Crystal & Space group & Functional & Result \\
\hline
Zr2TiS2Se4 & P3m1 & r²SCAN+rVV10 & lowest optical phonon at the zone centre (negative if imaginary) 22.79 cm⁻¹ \\
TaInSeCl4 & C2 & r2SCAN & lowest optical phonon at the zone centre (negative if imaginary) 24.14 cm⁻¹; mean electronic relative permittivity 4.495; long-wavelength refractive index (mean over directions) 2.120 \\